| formula | system | theory | remark | charge transition level above the a-InGa$_3$Zn$_2$O$_8$ VBM for 0 → -1, at the fixed geometry of the initial charge state [eV] | Franck-Condon relaxation energy in charge state -1 after the vertical transition from 0 [eV] | charge transition level above the a-InGa$_3$Zn$_2$O$_8$ VBM for -1 → 0, at the fixed geometry of the initial charge state [eV] | Franck-Condon relaxation energy in charge state 0 after the vertical transition from -1 [eV] | mass-weighted displacement ΔQ between charge states 0 and -1 [amu^½ Å] |
|---|---|---|---|---|---|---|---|---|
| N on O's site near the interface of amorphous HfO2 on amorphous InGa3Zn2O8 | 1.1 Å into the amorphous HfO2 from interface 1, at a site bonded to 3 Hf | HSE06 | one site in one model; a metastable level; this method missed its lab check | 3.35 | 1.23 | 0.94 | 1.17 | 4.2 |